DFT results

| compound | symmetry | method | number of 2p electrons per carbon atom in filled states | band center ε_2p − E_VBM of occupied C states [eV] | number of 1s electrons per hydrogen atom in filled states | band center ε_1s − E_VBM of occupied H states [eV] | number of 2p electrons per oxygen atom in filled states | band center ε_2p − E_VBM of occupied O states [eV] |
|---|---|---|---|---|---|---|---|---|
| C12H12Cl2N2O3 | No. 2 | r2SCAN+rVV10 | 2.6 | -5.21 | 0.7 | -5.67 | 4.5 | -4.11 |